Calculated properties

BeBaK2I4Br2 (Cmc21, no. 36)
functional: HSE06 hybrid DFT
computed least direct gap: 5.13 eV
computed band gap with spin-orbit coupling: 4.91 eV